Calculated properties

| Formula | Case | Functional | Remark | Quadrupole coupling C_Q of ¹⁷O [MHz] | Field-gradient asymmetry η |
|---|---|---|---|---|---|
| amorphous phase of In-Ga-Zn-O with 3:1:2 cation stoichiometry | O atom (bonded to 1 Ga and 3 Zn; 3.06 Å from the defect) at an O vacancy (charge 0; the missing O was bonded to 1 In, 1 Ga and 2 Zn; nearest metals Ga at 1.7 Å, In at 1.9 Å, Zn at 2.4 Å, Zn at 2.9 Å and Zn at 2.9 Å) | DFT (r2SCAN) | such values missed their lab check; a learned potential made the glass; includes a lasting rearrangement of the glass | 3.15 | 0.62 |
| amorphous InGaZnO4 (a-InGaZnO4) | O atom (neighbours Ga at 1.80 Å (which has 4 O), Ga at 1.90 Å (5 O), Zn at 1.93 Å (4 O); 3.62 Å from the defect) at an O vacancy holding one H (charge -1; as H on metal; the missing O was bonded to 2 In, 1 Ga and 1 Zn; nearest metals In at 2.1 Å, Ga at 2.1 Å, Zn at 2.2 Å, In at 2.3 Å and Zn at 3.3 Å) | HSE06 on r²SCAN geometries | such values missed their lab check; a learned potential made the glass; it may ionize in a larger cell; metals trap two of the electrons, and in HSE06 such forms are almost never as stable as charge +1 | 5.41 | 0.36 |